DFT results

[r²SCAN+rVV10] Ba₃MgGa (space group Cmcm): quadrupole coupling size (Ga) = 2.23 MHz, highest NQR line (Ga) = 1.15 MHz
[r2SCAN] CrCoNi (space group Imm2): quadrupole coupling size (Co) = 47.8 MHz, highest NQR line (Co) = 9.64 MHz, field gradient Vzz (Ni) = -1.46 ×10²¹ V/m², field gradient's asymmetry (Ni) = 0.12, quadrupole coupling size (Ni) = 5.71 MHz, highest NQR line (Ni) = 2.86 MHz
[r2SCAN] Nb₂V₃Ga (space group R3̄m): quadrupole coupling size (V) = 3.97 MHz, highest NQR line (V) = 0.849 MHz, field gradient Vzz (Ga) = -4.36 ×10²¹ V/m², field gradient's asymmetry (Ga) = 0.00, quadrupole coupling size (Ga) = 18.0 MHz, highest NQR line (Ga) = 9.02 MHz
[r²SCAN+rVV10] Ba₂ThUS₆ (space group P2₁/c): quadrupole coupling size (Th) = 325 MHz, highest NQR line (Th) = 87.3 MHz
[r2SCAN] CaLaZn4 (space group Immm): quadrupole coupling size (La) = 36.8 MHz, highest NQR line (La) = 7.84 MHz, field gradient Vzz (Zn) = 8.13 ×10²¹ V/m², field gradient's asymmetry (Zn) = 0.04, quadrupole coupling size (Zn) = 24.0 MHz, highest NQR line (Zn) = 7.19 MHz
[r2SCAN] Ba₂NiPt₆P (space group R3̄m): quadrupole coupling size (Ni) = 1.25 MHz, highest NQR line (Ni) = 0.627 MHz, field gradient Vzz (P) = 2.36 ×10²¹ V/m², field gradient's asymmetry (P) = 0.00
[r²SCAN+rVV10] Cs₃Rb₃MgCl₈ (space group R3̄m): quadrupole coupling size (Rb) = 15.2 MHz, highest NQR line (Rb) = 7.93 MHz, field gradient Vzz (Mg) = 0.049 ×10²¹ V/m², field gradient's asymmetry (Mg) = 0.00, quadrupole coupling size (Mg) = 0.235 MHz, highest NQR line (Mg) = 0.070 MHz
[r²SCAN+rVV10] CsLaSnSe₃ (space group P2₁/m): quadrupole coupling size (La) = 21.3 MHz, highest NQR line (La) = 4.50 MHz, field gradient Vzz (Sn) = -11.8 ×10²¹ V/m², field gradient's asymmetry (Sn) = 0.12
[r2SCAN] CuZnTi(PO₄)₃ (space group R3c): quadrupole coupling size (Zn) = 7.49 MHz, highest NQR line (Zn) = 2.25 MHz, field gradient Vzz (Ti) = 0.24 ×10²¹ V/m², field gradient's asymmetry (Ti) = 0.00, quadrupole coupling size (Ti) = 1.42 MHz, highest NQR line (Ti) = 0.305 MHz
[r2SCAN] PdCu₅Al₂ (space group Pbam): quadrupole coupling size (Al) = 2.10 MHz, highest NQR line (Al) = 0.599 MHz
[r2SCAN] BaPdInGa (space group R3m): quadrupole coupling size (Pd) = 137 MHz, highest NQR line (Pd) = 41.0 MHz, field gradient Vzz (In) = 1.15 ×10²¹ V/m², field gradient's asymmetry (In) = 0.00, quadrupole coupling size (In) = 21.4 MHz, highest NQR line (In) = 3.57 MHz
[r²SCAN+rVV10] La2ThSe5 (space group Pnma): quadrupole coupling size (Th) = 1101 MHz, highest NQR line (Th) = 322 MHz
[r2SCAN] PdPt5Ga2 (space group Pbam): quadrupole coupling size (Ga) = 0.892 MHz, highest NQR line (Ga) = 0.508 MHz
[r2SCAN] La₂MnFe₂ (space group C2/m): quadrupole coupling size (Mn) = 71.2 MHz, highest NQR line (Mn) = 20.1 MHz, field gradient Vzz (Fe) = 4.50 ×10²¹ V/m², field gradient's asymmetry (Fe) = 0.13
[r²SCAN+U] ScV2O4 (space group I41/amd): quadrupole coupling size (V) = 5.72 MHz, highest NQR line (V) = 1.22 MHz, field gradient Vzz (O) = -0.87 ×10²¹ V/m², field gradient's asymmetry (O) = 0.47, quadrupole coupling size (O) = 0.541 MHz, highest NQR line (O) = 0.156 MHz
[r²SCAN+U] Bi₂ZnFeO₆ (space group P4mm): quadrupole coupling size (Zn) = 14.2 MHz, highest NQR line (Zn) = 4.26 MHz, field gradient Vzz (Fe) = -5.80 ×10²¹ V/m², field gradient's asymmetry (Fe) = 0.00
[r2SCAN] Ni5ZnS (space group P4/mmm): quadrupole coupling size (S) = 2.54 MHz, highest NQR line (S) = 1.27 MHz
[r2SCAN] MgTiIn₂ (space group P4/mmm): quadrupole coupling size (Ti) = 10.1 MHz, highest NQR line (Ti) = 2.17 MHz, field gradient Vzz (In) = 8.84 ×10²¹ V/m², field gradient's asymmetry (In) = 0.80, quadrupole coupling size (In) = 165 MHz, highest NQR line (In) = 26.0 MHz
[r²SCAN+rVV10] Cs2PdBr2F4 (space group I4/mmm): quadrupole coupling size (Br) = 441 MHz, highest NQR line (Br) = 221 MHz, field gradient Vzz (F) = 20.5 ×10²¹ V/m², field gradient's asymmetry (F) = 0.07
[r2SCAN] ScZrRuGa (space group P4mm): quadrupole coupling size (Zr) = 2.10 MHz, highest NQR line (Zr) = 0.631 MHz, field gradient Vzz (Ru) = 2.75 ×10²¹ V/m², field gradient's asymmetry (Ru) = 0.00, quadrupole coupling size (Ru) = 30.6 MHz, highest NQR line (Ru) = 9.18 MHz
[r2SCAN] MgMnCo₂C (space group P4/mmm): quadrupole coupling size (Mn) = 107 MHz, highest NQR line (Mn) = 32.2 MHz, field gradient Vzz (Co) = -3.61 ×10²¹ V/m², field gradient's asymmetry (Co) = 0.16, quadrupole coupling size (Co) = 36.7 MHz, highest NQR line (Co) = 7.83 MHz
[r2SCAN] YCdInS₄ (space group Imma): quadrupole coupling size (In) = 27.9 MHz, highest NQR line (In) = 4.61 MHz
[r²SCAN+rVV10] Sr₂AlSbTe₅ (space group Cmc2₁): quadrupole coupling size (Sb) = 85.4 MHz, highest NQR line (Sb) = 25.5 MHz
[r²SCAN+U] CuCoAlO4 (space group P4122): quadrupole coupling size (Co) = 17.3 MHz, highest NQR line (Co) = 3.57 MHz, field gradient Vzz (Al) = -0.60 ×10²¹ V/m², field gradient's asymmetry (Al) = 0.32, quadrupole coupling size (Al) = 2.13 MHz, highest NQR line (Al) = 0.627 MHz
[r2SCAN] Sc₄IrZnGa₂ (space group R3̄m): quadrupole coupling size (Ga) = 5.08 MHz, highest NQR line (Ga) = 2.54 MHz
[r2SCAN] Ba2Rh3PdSn4 (space group P-4m2): quadrupole coupling size (Pd) = 139 MHz, highest NQR line (Pd) = 41.8 MHz
[r2SCAN] Ca₂ZnMoO₆ (space group P2₁/c): quadrupole coupling size (Zn) = 3.88 MHz, highest NQR line (Zn) = 1.15 MHz, field gradient Vzz (Mo) = -1.14 ×10²¹ V/m², field gradient's asymmetry (Mo) = 0.09, quadrupole coupling size (Mo) = 0.608 MHz, highest NQR line (Mo) = 0.182 MHz
[r2SCAN] KNiPaS₃ (space group Cmcm): quadrupole coupling size (Ni) = 7.77 MHz, highest NQR line (Ni) = 3.90 MHz
[r²SCAN+rVV10] lithium aluminum hydroxide chloride (LiAl₂(OH)₆Cl) (space group P6₃/mcm): quadrupole coupling size (Cl) = 1.20 MHz, highest NQR line (Cl) = 0.601 MHz
[r²SCAN+rVV10] C12H12CoN10O2 (space group P21/c): quadrupole coupling size (O) = 7.17 MHz, highest NQR line (O) = 1.98 MHz
[r²SCAN+rVV10] KNF₅ (space group C2/m): quadrupole coupling size (N) = 6.58 MHz, highest NQR line (N) = 4.97 MHz
[r²SCAN+rVV10] C₁₁H₄F₃NS (space group P1̄): quadrupole coupling size (S) = 31.9 MHz, highest NQR line (S) = 18.1 MHz